Computed values

vacant C site near the interface of SiO2 on 4H-SiC(1-100), distance to interface 2: 2.1 Å, within 4H-SiC, site coordination: 4 Si; HSE (remark: one site in one model; the defect moves or rebonds away from this site; this method missed its lab check); isotropic 29Si hyperfine splitting constant of the atom bearing the most spin density, in the +1 charge state: -214.4 MHz
OH-decorated N vacancy near the interface of Si3N4 on an Si(001) substrate, 0.1 Å deep in Si, measured from interface 1; HSE (remark: one site in one model; the passivant doesn't stay bonded at the defect; this method missed its lab check); isotropic 29Si hyperfine splitting constant of the atom bearing the most spin density, in the -1 charge state: -315.9 MHz